Simulation summary

| Crystal | Symmetry | Method | net magnetization [μB per atom] |
|---|---|---|---|
| orthorhombic BBr2H4Tl3 | C222, #21 | r2SCAN+rVV10 | 0.0 |
| theta-tantalum(III) nitride | P-6m2, #187 | r2SCAN meta-GGA | 0.0 |